Relaxed structures from a DFT study of an As vacancy near the interface of Al2O3 on In0.5Ga0.5As(110)

They can include metastable forms and reference structures, such as a clean host or a free molecule. Learned potentials proposed many of the starting structures, and made any amorphous part.

A periodic cell (Al60As53Ga30H4In24O90, charge +3), relaxed in r2SCAN:
261
Lattice="11.849 0 0 0 12.4576 0 0.4713 -0.3127 30.4117" pbc="T T T"
As 1.709 4.116 0.139
As 1.669 8.209 0.218
As 7.382 8.265 0.21
As 1.689 12.423 0.3
As 7.84 4.147 0.435
Ga 3.146 6.176 0.498
Ga 9.091 1.909 0.658
Ga 8.919 6.462 0.69
Ga 8.959 10.033 0.758
Ga 2.773 10.281 0.829
As 7.758 12.278 0.825
Ga 2.818 2.085 0.862
H 8.577 12.301 2.1
In 0.273 4.103 2.342
In 6.168 4.143 2.511
In 0.328 8.194 2.475
In 6.097 8.185 2.492
In 0.221 12.337 2.48
As 10.535 2.007 2.633
As 4.517 2.088 2.632
As 4.483 6.135 2.602
As 10.492 6.174 2.57
As 4.446 10.226 2.636
As 10.504 10.22 2.655
In 5.89 12.361 2.722
As 1.758 4.071 4.572
As 7.742 4.061 4.626
Ga 9.112 6.14 4.645
As 7.709 8.191 4.597
As 1.798 12.357 4.615
Ga 3.13 2.011 4.689
Ga 9.066 1.968 4.652
Ga 3.182 6.108 4.671
As 1.8 8.172 4.682
Ga 3.123 10.261 4.715
Ga 9.065 10.263 4.665
As 7.673 12.345 4.693
As 10.442 1.949 6.732
In 0.194 4.021 6.658
In 6.151 4.032 6.704
As 4.538 6.091 6.741
As 10.458 6.101 6.748
In 6.134 8.166 6.682
As 10.457 10.26 6.726
In 0.196 12.343 6.666
As 4.538 1.966 6.754
In 0.199 8.177 6.755
As 4.537 10.243 6.756
In 6.12 12.336 6.792
As 1.826 12.325 8.743
Ga 3.18 1.94 8.807
Ga 9.103 1.942 8.806
As 1.791 3.997 8.773
As 7.745 4.013 8.814
Ga 3.158 6.066 8.766
Ga 9.107 6.091 8.81
As 7.753 8.163 8.773
Ga 3.163 10.238 8.793
Ga 9.098 10.245 8.769
As 1.811 8.146 8.89
As 7.749 12.323 8.863
In 0.208 4.003 10.844
As 4.549 6.066 10.81
In 6.144 8.137 10.81
As 4.596 10.235 10.83
As 10.531 10.232 10.814
In 0.225 12.329 10.776
As 4.563 1.892 10.913
As 10.463 1.927 10.91
In 6.131 3.98 10.861
As 10.427 6.051 10.953
In 0.189 8.12 10.96
In 6.216 12.291 10.97
As 1.927 12.262 12.809
Ga 9.07 1.898 12.95
As 1.823 4.016 12.933
Ga 3.263 6.025 12.867
Ga 3.37 10.234 12.925
Ga 3.219 1.96 12.977
As 7.654 3.91 13.011
Ga 8.99 5.956 12.977
As 7.637 7.998 12.967
As 1.952 8.176 13.145
In 9.275 10.066 13.114
As 7.769 12.292 13.13
In 0.386 0.216 14.787
Ga 11.034 8.582 14.771
As 10.467 2.02 15.042
In 12.075 4.122 14.99
As 4.528 6.006 14.961
As 10.383 6.182 15.026
In 6.068 8.091 15.031
As 4.738 10.321 14.989
As 4.486 1.928 15.155
In 6.127 3.934 15.151
In 6.294 -0.001 15.288
As 1.49 8.28 15.585
Ga 2.639 6.158 16.471
Ga 2.9 10.117 16.521
Ga 2.875 1.983 17.025
As 1.672 12.213 16.956
As 7.988 3.752 17.053
Ga 9.042 5.96 17.096
As 7.52 7.947 17.218
As 1.474 4.149 17.289
As 7.8 0.101 17.422
Ga 9.739 1.738 17.422
Ga 8.508 10.259 17.472
H 3.162 9.386 17.968
O 3.257 6.695 18.193
H 7.197 3.859 18.342
O 10.3 9.999 18.268
O 10.881 2.897 18.524
O 3.365 1.484 18.891
O 9.942 5.611 18.915
O 10.509 0.549 18.966
O 4.888 4.14 19.062
Al 11.317 4.522 19.235
Al 10.956 11.376 19.19
Al 2.09 0.169 19.33
Al 3.677 5.369 19.31
Al 3.746 8.002 19.309
O 5.129 9.141 19.466
O 8.02 9.955 19.532
Al 6.97 8.487 19.613
O 0.755 11.214 19.731
Al 9.765 9.12 19.76
Al 11.169 1.874 20.024
Al 3.963 2.762 19.983
O 8.717 7.751 19.951
O 6.246 11.614 20.059
O 2.709 4.151 20.201
O 2.194 8.396 20.232
O 3.181 11.278 20.158
O 1.095 1.386 20.291
Al 6.163 4.096 20.322
Al 8.924 6.096 20.304
O 4.467 6.65 20.287
O 5.876 2.365 20.369
O 0.629 5.71 20.384
Al 4.842 10.653 20.361
O 7.263 5.472 20.468
Al 1.852 10.126 20.528
O 11.288 8.581 20.633
O 10.026 10.763 20.732
Al 8.034 11.241 20.741
Al 6.269 0.742 20.753
O 10.888 3.637 20.81
Al 0.757 7.411 20.912
O 8.009 0.572 21.081
O 6.597 8.027 21.338
Al 1.619 4.638 21.509
Al 5.779 6.416 21.497
O 10.624 1.184 21.669
O 3.51 2.197 21.658
Al 1.832 1.815 21.835
O 5.313 4.607 21.804
O 9.761 5.967 21.902
O 5.175 0.434 22.043
Al 11.163 9.986 21.98
O 1.175 9.985 22.145
O 4.925 10.213 22.102
Al 8.966 1.437 22.238
Al 10.14 4.238 22.305
O 7.723 10.491 22.347
O 1.096 3.231 22.529
O 8.693 3.166 22.622
Al 6.402 9.283 22.558
O 2.578 5.487 22.701
O 0.525 7.089 22.697
O 1.376 0.516 22.966
Al 4.777 1.991 23
Al 10.589 7.171 23.04
Al 11.424 0.447 23.072
O 5.094 6.675 23.083
O 10.387 8.902 23.149
Al 4.707 11.639 23.243
Al 4.287 5.075 23.319
O 11.002 11.26 23.284
O 8.91 0.446 23.699
Al 1.935 9.695 23.732
O 11.098 4.431 23.752
O 2.846 8.208 23.826
O 6.411 1.971 23.865
Al 1.93 6.647 23.93
Al 7.93 11.393 23.934
O 4.243 3.451 24.015
O 4.043 0.754 24.142
Al 7.532 3.317 24.131
O 3.18 10.917 24.142
O 6.115 8.744 24.177
O 6.23 11.703 24.15
Al 0.428 3.026 24.331
O 11.131 1.597 24.36
Al 4.489 7.685 24.395
Al 2.304 0.592 24.502
O 6.841 4.776 24.644
Al 10.679 10.051 24.597
O 10.103 6.756 24.66
O 2.034 2.273 24.946
O 3.587 6.051 24.895
O 0.651 9.697 24.903
O 8.83 10.277 24.939
Al 9.446 1.292 25.24
Al 5.962 0.647 25.296
Al 11.21 5.369 25.304
O 8.77 2.94 25.353
O 0.884 6.426 25.404
Al 3.671 2.834 25.57
O 12.063 3.866 25.887
Al 6.525 8.53 25.906
O 2.018 -0.174 26.045
O 7.699 0.473 25.952
Al 3.307 11.07 25.99
O 7.497 7.035 26.072
O 4.785 8.214 26.112
Al 9.244 7.062 26.196
O 4.993 1.84 26.324
Al 6.815 5.338 26.288
O 4.929 11.525 26.277
O 10.738 10.349 26.363
Al 3.755 5.645 26.642
O 2.966 4.022 26.731
O 10.173 5.677 26.791
O 2.492 9.744 26.814
Al 0.62 9.978 26.773
Al 8.955 10.127 26.789
O 10.058 1.44 26.879
O 7.108 9.853 26.912
O 5.344 5.481 27.085
Al 8.961 3.086 27.161
Al 1.157 6.85 27.163
Al 1.306 3.697 27.285
O 9.421 8.405 27.313
O 2.876 6.997 27.431
O 7.706 4.344 27.483
Al 3.709 8.6 27.511
O 12.125 8.311 27.594
Al 7.906 0.37 27.731
Al 5.738 10.778 27.684
Al 1.735 0.341 27.836
O 0.925 1.996 27.826
O 0.725 5.301 27.969
O 0.468 11.482 27.965
O 9.055 11.491 27.988
Al 4.941 1.256 28.083
O 3.382 0.566 28.22
Al 11.063 1.876 28.241
O 6.261 -0.081 28.288
O 8.012 2.023 28.267
O 10.384 3.527 28.319
Al 10.839 5.229 28.378
O 4.707 9.632 28.462
Al 10.645 8.279 28.644
Al 10.7 11.502 28.806
Al 6.932 3.354 28.865
O 5.404 2.612 29.033
O 10.511 6.63 29.377
O 10.685 0.734 29.512
O 10.578 9.836 29.513
H 4.704 5.882 29.779

A periodic cell (Al60As53Ga30H4In24O90, charge +3), relaxed in r2SCAN:
261
Lattice="11.849 0 0 0 12.4576 0 0.4713 -0.3127 30.4117" pbc="T T T"
As 1.698 4.109 0.145
As 1.655 8.202 0.227
As 7.375 8.259 0.211
As 1.676 12.415 0.309
As 7.831 4.14 0.438
Ga 3.133 6.17 0.504
Ga 9.083 1.902 0.657
Ga 8.912 6.455 0.69
Ga 8.953 10.027 0.759
Ga 2.758 10.274 0.84
As 7.75 12.272 0.825
Ga 2.804 2.077 0.87
H 8.568 12.296 2.1
In 0.261 4.097 2.348
In 6.157 4.137 2.513
In 0.315 8.188 2.485
In 6.087 8.18 2.491
In 0.209 12.332 2.49
As 10.522 2.002 2.637
As 4.506 2.082 2.638
As 4.472 6.131 2.607
As 10.479 6.168 2.576
As 4.435 10.22 2.643
As 10.492 10.215 2.664
In 5.88 12.355 2.72
As 1.748 4.066 4.576
As 7.723 4.057 4.635
Ga 9.096 6.134 4.649
As 7.695 8.187 4.6
As 1.785 12.352 4.625
Ga 3.118 2.006 4.696
Ga 9.052 1.965 4.655
Ga 3.17 6.104 4.677
As 1.786 8.168 4.693
Ga 3.111 10.256 4.721
Ga 9.051 10.258 4.675
As 7.66 12.341 4.695
As 10.432 1.947 6.732
In 0.184 4.02 6.662
In 6.13 4.029 6.715
In 6.117 8.163 6.681
As 10.446 10.257 6.74
In 0.184 12.34 6.676
As 4.518 1.959 6.766
As 4.518 6.092 6.752
As 10.445 6.097 6.752
In 0.186 8.172 6.768
As 4.519 10.24 6.766
In 6.104 12.331 6.79
Ga 3.155 1.933 8.819
Ga 9.095 1.941 8.804
As 1.782 3.999 8.777
As 7.733 4.008 8.819
Ga 3.14 6.076 8.782
Ga 9.098 6.086 8.815
As 7.741 8.157 8.769
Ga 3.141 10.235 8.801
Ga 9.079 10.24 8.778
As 1.793 12.314 8.768
As 1.776 8.154 8.92
As 7.739 12.323 8.857
As 4.55 6.064 10.817
In 6.135 8.141 10.805
As 4.582 10.233 10.828
In 0.196 12.313 10.815
As 4.539 1.895 10.921
As 10.459 1.928 10.905
In 0.212 3.998 10.854
In 6.125 3.971 10.871
As 10.465 10.219 10.88
In 6.185 12.298 10.946
As 10.426 6.043 10.955
In 0.174 8.117 11.018
As 1.906 12.248 12.837
Ga 9.082 1.891 12.948
As 1.822 4.016 12.943
Ga 3.269 6.022 12.875
As 7.691 8.081 12.94
Ga 9.051 10.144 12.868
Ga 3.365 10.233 12.927
Ga 3.198 1.949 12.994
As 7.662 3.92 13.012
Ga 9.018 5.975 12.994
As 7.771 12.259 13.086
As 1.966 8.174 13.166
In 0.321 0.093 14.817
In 10.873 8.911 14.783
As 10.482 1.992 15.036
In 12.058 4.125 14.991
As 4.564 6.014 14.951
As 10.393 6.213 15.041
In 6.103 8.111 15.01
As 4.747 10.319 14.981
As 4.501 1.913 15.146
In 6.135 3.924 15.15
In 6.31 -0.026 15.27
As 1.501 8.268 15.607
Ga 2.666 6.161 16.462
Ga 2.925 10.077 16.521
As 1.712 12.193 16.946
Ga 2.882 1.974 17.013
As 7.986 3.734 17.061
Ga 9.046 5.939 17.085
As 7.528 7.936 17.212
As 1.492 4.144 17.271
As 7.804 0.091 17.405
Ga 9.741 1.738 17.412
Ga 8.509 10.252 17.465
H 3.192 9.376 17.984
O 3.266 6.687 18.192
O 10.305 9.992 18.265
H 7.192 3.823 18.35
O 10.897 2.891 18.516
O 3.366 1.477 18.886
O 9.944 5.6 18.912
O 10.508 0.543 18.962
O 4.89 4.133 19.061
Al 11.32 4.515 19.233
Al 10.956 11.37 19.19
Al 2.092 0.158 19.323
Al 3.68 5.363 19.309
Al 3.751 7.997 19.305
O 5.138 9.132 19.47
O 8.024 9.949 19.529
Al 6.973 8.481 19.611
O 0.755 11.205 19.729
Al 9.767 9.112 19.756
O 8.719 7.742 19.944
Al 11.172 1.866 20.018
Al 3.964 2.754 19.979
O 6.248 11.608 20.055
O 2.712 4.144 20.2
O 2.195 8.387 20.23
O 3.183 11.269 20.158
O 1.097 1.375 20.286
Al 6.165 4.088 20.319
Al 8.926 6.088 20.298
O 4.469 6.644 20.287
O 5.876 2.358 20.368
O 0.63 5.7 20.382
Al 4.845 10.646 20.36
O 7.265 5.464 20.465
Al 1.853 10.117 20.525
O 11.288 8.572 20.631
O 10.027 10.755 20.729
Al 8.036 11.233 20.739
Al 6.271 0.735 20.751
O 10.884 3.627 20.805
Al 0.758 7.402 20.909
O 8.011 0.565 21.078
O 6.604 8.019 21.339
Al 1.622 4.629 21.507
Al 5.782 6.409 21.495
O 10.626 1.176 21.666
O 3.511 2.188 21.655
Al 1.833 1.806 21.83
O 5.317 4.6 21.803
O 9.762 5.96 21.898
O 5.178 0.426 22.042
Al 11.164 9.978 21.977
O 1.176 9.977 22.143
O 4.928 10.206 22.101
Al 8.968 1.43 22.235
Al 10.14 4.23 22.301
O 7.724 10.485 22.346
O 1.097 3.222 22.525
O 8.692 3.159 22.62
Al 6.404 9.274 22.557
O 2.579 5.479 22.7
O 0.525 7.081 22.695
O 1.376 0.508 22.965
Al 4.777 1.984 22.997
Al 10.589 7.163 23.037
Al 11.424 0.439 23.069
O 5.094 6.668 23.082
O 10.387 8.895 23.147
Al 4.709 11.632 23.242
Al 4.289 5.068 23.317
O 11.002 11.252 23.282
O 8.909 0.44 23.698
O 11.098 4.424 23.748
Al 1.935 9.687 23.73
O 2.846 8.2 23.825
O 6.409 1.964 23.866
Al 1.93 6.64 23.928
Al 7.93 11.387 23.933
O 4.242 3.444 24.012
O 4.043 0.747 24.14
Al 7.532 3.31 24.13
O 3.18 10.909 24.141
O 6.116 8.737 24.176
O 6.23 11.696 24.151
Al 0.427 3.019 24.327
O 11.131 1.59 24.358
Al 4.49 7.678 24.393
Al 2.304 0.586 24.499
O 6.839 4.769 24.644
Al 10.678 10.044 24.595
O 10.102 6.749 24.658
O 2.034 2.266 24.945
O 3.587 6.044 24.895
O 0.651 9.69 24.902
O 8.829 10.271 24.938
Al 9.446 1.286 25.239
Al 5.962 0.642 25.295
Al 11.209 5.362 25.301
O 8.769 2.934 25.352
O 0.884 6.419 25.402
Al 3.67 2.828 25.569
O 12.061 3.859 25.884
Al 6.524 8.523 25.905
O 2.018 -0.18 26.044
O 7.698 0.468 25.952
Al 3.306 11.062 25.988
O 7.496 7.028 26.072
O 4.785 8.208 26.11
Al 9.243 7.056 26.195
O 4.988 1.831 26.323
Al 6.813 5.331 26.287
O 4.927 11.518 26.278
O 10.737 10.341 26.362
Al 3.754 5.638 26.642
O 2.965 4.016 26.729
O 10.172 5.67 26.79
O 2.491 9.737 26.813
Al 0.619 9.971 26.772
Al 8.954 10.121 26.788
O 10.057 1.435 26.878
O 7.107 9.847 26.911
O 5.343 5.475 27.087
Al 8.959 3.079 27.16
Al 1.156 6.843 27.161
Al 1.303 3.69 27.28
O 9.42 8.399 27.313
O 2.875 6.99 27.431
O 7.704 4.336 27.482
Al 3.708 8.593 27.509
O 12.123 8.303 27.594
Al 7.904 0.363 27.731
Al 5.737 10.77 27.684
Al 1.733 0.335 27.831
O 0.923 1.99 27.825
O 0.724 5.293 27.967
O 0.467 11.477 27.965
O 9.054 11.484 27.987
Al 4.936 1.248 28.083
O 3.378 0.558 28.226
Al 11.061 1.87 28.241
O 6.259 -0.088 28.288
O 8.012 2.015 28.268
O 10.382 3.521 28.32
Al 10.838 5.223 28.376
O 4.706 9.623 28.461
Al 10.644 8.272 28.645
Al 10.699 11.496 28.806
Al 6.929 3.347 28.863
O 5.401 2.605 29.031
O 10.506 6.622 29.377
O 10.682 0.728 29.512
O 10.574 9.83 29.515
H 4.69 5.878 29.784

A periodic cell (Al60As53Ga30H4In24O90, charge +2, net moment 1 μB), relaxed in r2SCAN:
261
Lattice="11.849 0 0 0 12.4576 0 0.4713 -0.3127 30.4117" pbc="T T T"
As 1.681 4.116 0.141
As 1.639 8.214 0.226
As 7.372 8.267 0.203
As 1.659 12.423 0.31
As 7.829 4.151 0.436
Ga 3.118 6.181 0.501
Ga 9.081 1.911 0.657
Ga 8.91 6.465 0.689
Ga 8.95 10.036 0.749
Ga 2.742 10.282 0.848
As 7.742 12.281 0.805
Ga 2.785 2.084 0.869
H 8.553 12.302 2.085
In 0.25 4.11 2.353
In 6.146 4.149 2.515
In 0.305 8.199 2.493
In 6.077 8.191 2.487
In 0.197 12.344 2.499
As 10.509 2.014 2.64
As 4.49 2.095 2.628
As 4.459 6.142 2.601
As 10.466 6.18 2.58
As 4.422 10.231 2.641
As 10.479 10.225 2.655
In 5.866 12.368 2.704
As 1.731 4.08 4.577
As 7.702 4.07 4.641
As 7.673 8.2 4.6
As 1.771 12.364 4.631
Ga 3.104 2.02 4.695
Ga 9.033 1.978 4.662
Ga 3.159 6.118 4.679
Ga 9.077 6.149 4.659
As 1.771 8.179 4.697
Ga 3.099 10.266 4.727
Ga 9.036 10.269 4.666
As 7.643 12.353 4.672
As 10.413 1.96 6.734
In 0.156 4.04 6.665
In 6.113 4.046 6.737
In 6.099 8.176 6.695
As 10.432 10.268 6.716
In 0.171 12.354 6.695
As 4.497 1.976 6.76
As 4.495 6.107 6.758
As 10.422 6.118 6.755
In 0.175 8.184 6.786
As 4.496 10.252 6.771
In 6.082 12.345 6.766
Ga 3.113 1.966 8.807
Ga 9.082 1.955 8.822
As 1.739 4.024 8.774
As 7.725 4.027 8.831
Ga 3.1 6.098 8.788
Ga 9.093 6.103 8.844
As 7.723 8.168 8.777
Ga 3.105 10.234 8.811
Ga 9.078 10.243 8.764
As 1.766 12.328 8.788
As 7.729 12.332 8.813
As 1.726 8.168 8.949
In 6.065 -0.106 10.807
As 4.508 6.062 10.816
In 6.093 8.125 10.807
As 4.546 10.225 10.828
As 10.449 1.94 10.92
As 4.49 1.973 10.891
In 0.206 4.017 10.892
In 6.132 4.007 10.902
As 10.448 10.226 10.851
In 0.192 12.325 10.87
As 10.416 6.058 10.978
In 12.018 8.125 11.121
Ga 8.847 10.134 12.669
As 7.646 -0.112 12.924
Ga 3.245 6.04 12.898
As 7.654 8.031 12.924
Ga 3.303 10.203 12.925
As 1.924 12.277 12.867
Ga 9.067 1.933 12.976
Ga 3.172 1.968 12.987
As 1.796 4.033 12.988
As 7.682 3.97 13.04
Ga 9.107 6 13.1
As 1.912 8.156 13.219
In 0.31 -0.057 14.85
As 10.595 2.027 14.999
In 11.99 4.258 15.022
As 4.555 5.972 14.971
In 6.09 8.058 15.012
As 4.663 10.217 14.99
In 9.788 10.972 14.985
In 6.151 -0.126 15.1
As 4.487 1.912 15.147
As 10.485 6.398 15.104
In 6.146 3.893 15.163
As 1.224 8.261 15.616
Ga 2.616 6.317 16.422
Ga 2.807 9.95 16.509
As 8.156 12.219 16.833
Ga 2.86 1.996 17.015
Ga 9.125 5.816 17.047
As 1.776 12.204 16.955
As 8.011 3.597 17.113
As 1.54 4.207 17.263
As 7.454 7.727 17.268
Ga 9.894 1.813 17.374
Ga 8.43 9.975 17.507
H 3.172 9.359 18.029
O 3.277 6.72 18.175
O 10.282 9.947 18.276
O 11.011 2.891 18.523
H 7.291 3.683 18.454
O 10.476 0.558 18.947
O 3.386 1.495 18.904
O 9.977 5.565 18.919
O 4.903 4.142 19.05
Al 10.943 11.367 19.138
Al 11.396 4.526 19.223
Al 2.117 0.169 19.302
Al 3.677 5.371 19.257
Al 3.757 8.018 19.288
O 5.16 9.14 19.479
O 7.996 9.923 19.531
Al 6.965 8.435 19.625
O 0.732 11.196 19.724
Al 9.789 9.094 19.778
Al 11.202 1.864 20.017
Al 3.979 2.773 19.978
O 8.738 7.734 19.972
O 6.263 11.66 19.977
O 2.735 4.155 20.206
O 3.189 11.28 20.157
O 1.114 1.359 20.295
Al 6.179 4.101 20.298
Al 8.949 6.071 20.284
O 4.475 6.643 20.269
O 2.209 8.392 20.252
Al 4.866 10.675 20.322
O 5.896 2.37 20.37
O 0.655 5.71 20.401
O 7.282 5.466 20.467
Al 1.857 10.127 20.507
Al 6.286 0.751 20.75
O 11.304 8.572 20.652
O 10.014 10.754 20.718
Al 8.055 11.229 20.72
O 10.921 3.623 20.803
Al 0.786 7.411 20.92
O 8.029 0.565 21.058
O 6.609 8.005 21.354
Al 1.645 4.63 21.509
Al 5.776 6.404 21.487
O 10.644 1.17 21.659
O 3.533 2.199 21.662
Al 1.858 1.804 21.827
O 5.328 4.599 21.799
O 9.784 5.957 21.894
O 5.201 0.431 22.038
Al 11.179 9.993 21.964
O 1.189 9.997 22.137
O 4.955 10.232 22.071
Al 8.987 1.429 22.219
Al 10.168 4.231 22.289
O 7.725 10.494 22.329
O 1.121 3.219 22.529
Al 6.407 9.28 22.543
O 8.717 3.157 22.611
O 2.588 5.479 22.713
O 0.542 7.093 22.707
O 1.399 0.513 22.97
Al 4.796 1.994 22.993
Al 10.601 7.172 23.023
Al 11.449 0.445 23.062
O 5.1 6.667 23.081
O 10.401 8.906 23.14
Al 4.725 11.636 23.23
Al 4.299 5.068 23.311
O 11.011 11.263 23.273
O 8.916 0.447 23.687
O 11.116 4.424 23.745
Al 1.949 9.695 23.716
O 2.857 8.206 23.823
O 6.426 1.972 23.861
Al 1.941 6.646 23.931
Al 7.941 11.392 23.916
O 4.261 3.451 24.019
O 4.063 0.751 24.134
Al 7.555 3.316 24.115
O 3.204 10.906 24.133
O 6.243 11.7 24.147
O 6.116 8.75 24.167
Al 0.445 3.024 24.323
O 11.147 1.592 24.353
Al 4.498 7.679 24.389
Al 2.325 0.598 24.502
O 6.866 4.775 24.634
O 10.118 6.756 24.648
Al 10.692 10.052 24.582
O 3.596 6.052 24.899
O 0.668 9.706 24.893
O 8.84 10.279 24.925
O 2.052 2.274 24.952
Al 9.461 1.29 25.228
Al 5.974 0.648 25.287
O 8.787 2.939 25.343
Al 11.224 5.368 25.294
O 0.896 6.426 25.405
Al 3.686 2.839 25.573
O 7.709 0.477 25.946
O 12.077 3.865 25.882
Al 6.535 8.532 25.892
O 2.04 -0.178 26.041
Al 3.322 11.059 25.976
O 7.509 7.037 26.059
O 4.798 8.211 26.107
Al 9.257 7.063 26.182
O 5.001 1.835 26.32
Al 6.831 5.337 26.276
O 10.749 10.346 26.349
O 4.939 11.524 26.275
Al 3.768 5.646 26.643
O 2.978 4.024 26.736
O 10.183 5.676 26.78
O 2.504 9.74 26.808
Al 0.631 9.977 26.762
Al 8.967 10.127 26.775
O 10.07 1.439 26.869
O 7.12 9.853 26.901
Al 8.974 3.084 27.149
O 5.36 5.476 27.075
Al 1.168 6.85 27.162
Al 1.315 3.696 27.283
O 9.432 8.405 27.301
O 2.888 6.997 27.434
O 7.721 4.344 27.472
Al 3.722 8.599 27.506
O 12.133 8.312 27.587
Al 7.918 0.371 27.723
Al 5.751 10.777 27.677
Al 1.747 0.338 27.831
O 0.934 1.992 27.82
O 0.732 5.301 27.966
O 0.477 11.48 27.954
O 9.067 11.49 27.974
Al 4.95 1.254 28.08
O 3.391 0.568 28.229
Al 11.072 1.874 28.236
O 6.274 -0.082 28.282
O 8.026 2.023 28.26
O 10.394 3.526 28.311
Al 10.845 5.23 28.37
O 4.722 9.629 28.454
Al 10.652 8.279 28.637
Al 10.71 11.501 28.801
Al 6.945 3.356 28.855
O 5.416 2.616 29.017
O 10.51 6.63 29.367
O 10.69 0.732 29.504
O 10.58 9.836 29.505
H 4.667 5.887 29.772
